We ran r2SCAN+SOC on Pd substituting for Au (Pd_Au) in Au2CaCuIn3Y2 in Cm (1 in 6) (remark: doubtful: it includes the strain energy of another functional's geometry) and found that its substitution energy is 0.09 eV.
We ran LDA on In substituting for Cu in chalcopyrite CuBSe2 in I-42d (1 in 10) (remark: doubtful: it includes the strain energy of another functional's geometry) and found that its substitution energy is 2.65 eV.
When Se substituting for In (Se_In) in thortveitite-type In2O7Si2 (1 in 6) is calculated with PBEsol, the substitution energy is 4.83 eV.
When K substituting for Sr in SrZn2Al6 in P4/mmm (1 in 4) is calculated with r2SCAN (remark: doubtful: it includes the strain energy of another functional's geometry), the substitution energy is 1.50 eV.
We ran HSE06 on Li substituting for Mg in MgPt3O6 in Cmmm (1 in 4) (remark: doubtful: it includes the strain energy of another functional's geometry) and found that its substitution energy is 2.44 eV.
When Ag substituting for Ti (Ag_Ti) in Al3Ru6Ti2W in P-3m1 (1 in 6) is calculated with r2SCAN, the substitution energy is 3.65 eV.
We ran LDA on Br substituting for Te (Br_Te) (site 2 of 2) in AsLa4Te3 in Cmmm (1 in 12) (remark: doubtful: it includes the strain energy of another functional's geometry) and found that its substitution energy is -0.02 eV.
When P substituting for O (P_O) (site 3 of 3) in brownmillerite Al2Ca2O5 (1 in 20) is calculated with HSE06, the substitution energy is 7.28 eV.
We ran HSE06 on Zn substituting for Ga (Zn_Ga) in Al4GaIn3P8 in P3m1 (1 in 4) (remark: doubtful: it includes the strain energy of another functional's geometry) and found that its substitution energy is 1.26 eV.
We ran HSE06 on Si substituting for P (site 2 of 2) in Cu3P2O8 in R3 (1 in 4) (remark: not the ground state; doubtful: it includes the strain energy of another functional's geometry) and found that its substitution energy is 2.17 eV.
When W substituting for Sb (W_Sb) in BiCa2O6Sb in R-3 (1 in 4) is calculated with r2SCAN (remark: doubtful), the substitution energy is -1.62 eV.
We ran HSE06 on vanadium substituting for Nb (site 3 of 3) in BaNb7O9 in P4/mmm (1 in 14) and found that its substitution energy is 0.16 eV.
We ran HSE06 on In substituting for Zn (In_Zn) (site 1 of 2) in CrZn6 in I4/mmm (1 in 24) (remark: doubtful: it includes the strain energy of another functional's geometry) and found that its substitution energy is 0.26 eV.
We ran PBEsol on Zn substituting for Cd (Zn_Cd) in Cd2HgMgTe4 in Amm2 (1 in 8) and found that its substitution energy is 0.03 eV.
We ran optB88-vdW on Pt substituting for Mo (Pt_Mo) in Al5Mo in R-3c (1 in 8) (remark: doubtful: it includes the strain energy of another functional's geometry) and found that its substitution energy is 0.31 eV.
We ran r2SCAN on Ir substituting for Rh (Ir_Rh) (14-fold site) in Ga4Rh3 in R-3m (1 in 12) and found that its substitution energy is 0.61 eV.
When Sb substituting for Mg (Sb_Mg) in GeIn2MgN4 in I-42m (1 in 4) is calculated with PBEsol+D3(BJ) (remark: doubtful: it includes the strain energy of another functional's geometry), the substitution energy is 4.77 eV.
We ran r2SCAN on Pt substituting for In (Pt_In) in rock-salt AsIn in Fm-3m (1 in 16) (remark: doubtful) and found that its substitution energy is -0.54 eV.
When Br substituting for Se in Hf2SnS5Se in P3m1 (1 in 4) is calculated with rev-vdW-DF2, the substitution energy is -0.30 eV.
We ran MACE-MPA-0 (machine-learned potential) on Sb substituting for Mg (Sb_Mg) in BaMgS4Si in P21/m (1 in 4) and found that its substitution energy is 3.31 eV.
When Sb substituting for Ge (Sb_Ge) in As2GeTe4 in R-3m (1 in 4) is calculated with r2SCAN+rVV10, the substitution energy is 0.45 eV.
We ran r2SCAN on Sr substituting for Y (Sr_Y) in Mo2O7Y2 in Fd-3m (1 in 8) and found that its substitution energy is 1.51 eV.
When Hf substituting for W (Hf_W) (site 2 of 3) in MoNbW6 in Cmmm (1 in 24) is calculated with rMS-RPBEl (remark: doubtful: it includes the strain energy of another functional's geometry), the substitution energy is 0.05 eV.
When Ir substituting for Si (Ir_Si) in orthorhombic S2Si in Ibam (1 in 16) is calculated with rVV10, the substitution energy is 3.08 eV.